compound, symmetry, method, remark, ω_max(Γ) [cm-1]
trigonal CuRhAsO6, #163, r2SCAN, without LO-TO splitting, 665
monoclinic K3VO(CO3)(O2)2, #8, r2SCAN, without LO-TO splitting, 1580
orthorhombic CuRuF5, #44, r2SCAN, has imaginary modes; without LO-TO splitting, 611
orthorhombic LaBiO3, #62, r2SCAN, without LO-TO splitting, 543
monoclinic CuTi2O2(PO4)2, #14, r2SCAN, without LO-TO splitting, 1156
X1-Er2SiO5, -, r2SCAN, without LO-TO splitting, 1048
orthorhombic La3TiO6, #36, r2SCAN+U, has imaginary modes; without LO-TO splitting, 611
orthorhombic Sc3NiC4, #71, r2SCAN, without LO-TO splitting, 1039
trigonal Sc2CF2, #164, r2SCAN+rVV10, without LO-TO splitting, 660
monoclinic Mn5C2, #15, r2SCAN, without LO-TO splitting, 611
monoclinic Ag3Cr(PO4)2, #12, r2SCAN+U, has imaginary modes; without LO-TO splitting, 1118
hexagonal Pb2(BO3)F, #176, r2SCAN, without LO-TO splitting, 1344
SrMgF4, Cmc21, r2SCAN, without LO-TO splitting, 518
schafarzikite-type NiSb2O4, -, r2SCAN+U, without LO-TO splitting, 740
orthorhombic RbEuI3, #63, r2SCAN+rVV10, without LO-TO splitting, 123
Ba2HfP2N6, R-3m, r2SCAN, without LO-TO splitting, 1097
rhombohedral CaBi2O4, #160, r2SCAN, has imaginary modes; without LO-TO splitting, 526
orthorhombic K2AgSb, #63, r2SCAN+rVV10, without LO-TO splitting, 195
hR24-WB3, #166, r2SCAN, without LO-TO splitting, 976
SrMn3(P2O7)2, P21/c, r2SCAN+U, without LO-TO splitting, 1213
trigonal Bi8Se7, #164, r2SCAN+rVV10, without LO-TO splitting, 172
tetragonal Na4UO5, #87, r2SCAN, without LO-TO splitting, 676
Ca2MgFe(CO3)4, P-1, r2SCAN+U, without LO-TO splitting, 1540
triclinic Ag(AsF6)2, #2, r2SCAN+rVV10, without LO-TO splitting, 764